Crystal & Space group & System & Functional & Remark & Result \\
\hline
Ti vacancy on Al/Ti-terminated Cmmm Al2Ti(010) & - & ideal surface, lowest-energy termination, a < b setting & PBEsol & the same calculation in r2SCAN missed its lab check on pure metals' adatoms; uses lower magnetic states in which it wasn't relaxed & migration energy barrier in the [100] direction 2.65 eV; ΔEf + ΔEm for diffusive transport along [100], stoichiometric crystal at 300 °C 3.03 eV; migration energy perpendicular to [100] 2.63 eV; activation energy for diffusion perpendicular to [100] (formation + migration), stoichiometric crystal at 300 °C 3.00 eV \\
HfSi2 & Cmcm & Hf vacancy (V_Hf) & PBEsol & the same calculation in r2SCAN missed its lab check on diffusion in compounds; a lower path may exist & activation energy for migration along [100] 5.72 eV; diffusion activation energy Q along the a axis, defect formation plus migration, stoichiometric composition at 300 °C 6.55 eV; migration barrier along b 6.49 eV; activation energy Q for diffusion ∥ b, defect formation energy plus migration barrier, stoichiometric compound at 300 °C 7.31 eV; c-axis migration barrier 5.46 eV; activation energy for diffusion along c (formation + migration), stoichiometric crystal at 300 °C 6.29 eV \\